First-principles data

Nb4VSe8 (space group P63/mmc), S substituting for Se (3-fold site), 1 in 16 by r2SCAN => D(E) averaged from about 0.4 eV below to about 0.4 eV above EF 0.341 states/eV per atom, spin polarisation near the Fermi level 13.01 %, total spin moment per cell 4.101 μ_B, largest on-site spin moment 1.916 μ_B
Y2Sc2InN5 (space group I4/mmm), (110) surface, 9.5 Å film by PBE => valence band maximum below the vacuum level 3.49 eV